- tetragonal F1 O1 Pb2 Te2 in No. 115: a learned potential, on a structure that the potential relaxed and DFT didn't volume after relaxation with a machine-learning interatomic potential instead of DFT 24.92 A^3/atom, MLFF formation energy E_form of the MLFF-optimised structure without DFT re-optimisation -0.902 eV atom⁻¹, MLP-predicted formation energy with respect to competing phases for a structure relaxed by the MLP only, without DFT 155 meV per atom
- rhombohedral As1 Sb1 Sr3 in No. 148: r2SCAN atomic volume 40.7 A^3/atom
- monoclinic Cl5 In1 Sn2 in No. 14: r²SCAN+rVV10 with independent particles and HSE06's gap, at 589 nm double refraction at 589 nm (if that is longer than the direct-gap wavelength) 0.073, refractive index at 589 nm (for photon energies below the direct gap) 2.36
- tetragonal Be1 N1 Na1 in No. 129, temperature: 300, carriers: electrons, doping: 19: phonons at Γ and the response to a field (r²SCAN+rVV10) low-frequency dielectric constant used as input to AMSET 10.2, effective PO phonon energy ħω_PO 74 meV
- Na2Ag2Br3Cl in P4/mmm: r²SCAN, harmonic min ω_opt(Γ) (r2SCAN, < 0 if imaginary) 27 cm-1, highest Γ-point phonon frequency without LO-TO splitting (r2SCAN) 191 cm-1, softest cell-doubling zone-boundary phonon in r2SCAN (imaginary frequencies given as negative) 17 cm-1, most negative vibrational frequency with the r2SCAN meta-GGA (0 if all frequencies are real) 0 cm-1, maximum phonon frequency (r2SCAN) 208 cm-1, avg. phonon freq. (DFT, r2SCAN) 100 cm-1
- orthorhombic Bi1 Br1 I2 in No. 71: HSE06 calculated energy band gap 1.71 eV
- monoclinic Cs1 Pb1 Pt1 in No. 11: PBEsol net spin moment 0.00 μB per atom
- rhombohedral AlBr3 (aluminium tribromide) in No. 148: a calculation of effective masses (r²SCAN on HSE06+D3's structure, without spin-orbit coupling) effective hole mass mh* along the direction of smallest mass 2.32 m₀, mh* along the heaviest direction 3.93 m₀, vertical energy spacing from the valence band edge to the next band below 0.06 eV, minimum interband spacing to the next-higher band over near-edge electron states 0.92 eV, smallest separation ΔE_min to the next band for near-edge hole states 0.00 eV, average effective mass of the heavier carrier (r2SCAN) 2.69 m₀
- RbTlSb2Te4 in R-3m: HSE06 net spin moment 0.00 μB per atom
- triclinic Mo1 O12 Se3 Y2 in No. 2: Boltzmann equation in r²SCAN wave-like tunneling fraction of the lattice thermal conductivity at 300 K from the Boltzmann transport equation with r2SCAN 9 %, Tr(κL)/3 at 300 K from DFT (r2SCAN) and the Boltzmann transport equation 3.81 W/m-K, r2SCAN anisotropy ratio (max/min) of the lattice thermal conductivity κL at 300 K 1.9, smallest principal value of the lattice thermal conductivity tensor at 300 K calculated with the r²SCAN functional 2.67 W/m-K, mode-averaged phonon linewidth normalized by frequency at 300 K with the r2SCAN meta-GGA 1.5 %
- tetragonal Al1 Na1 Se2 in No. 140: r2SCAN net spin moment 0.00 μB per atom
- monoclinic HBO2 (metaboric acid) in No. 4: r2SCAN E_f -1.96 eV atom⁻¹ [experiment: HBO2 (phase not stated): formation enthalpy = -804.6 kJ/mol (298 K)]
- cubic Ag1 Al1 Li2 in No. 216: r²SCAN+rVV10 ρ 4.04 g/cm^3, energy above the lowest-energy combination of other phases -11 meV per atom, cohesive energy 2.75 eV atom⁻¹, density of states at the Fermi level 0.31 per eV per atom
- tetragonal Be2 F8 Zr1 in No. 111: r2SCAN atomic volume 12.0 A^3/atom
- HfNCl in R-3m: r²SCAN, of the electrons alone, at long wavelengths birefringence magnitude 0.335, refractive index 2.203
- orthorhombic Al1 O4 Rb1 Si1 in No. 33: r2SCAN ρ 3.16 g/cm^3, energy above the lowest-energy combination of other phases -49 meV per atom, cohesive energy 5.94 eV atom⁻¹ [experiment: density = 3.14 g/cm³]